{"formula": "Ti2CN", "sg": "I41/amd, #141", "case": "V_C–F complex, F next to 6 Ti, one N atom moved from its own site to a site of C", "xc": "r2SCAN", "closest F-Ti contact [Å]": 2.29, "off-centre distance of fluorine from the closest ideal nitrogen site (vacated) [Å]": 0.03}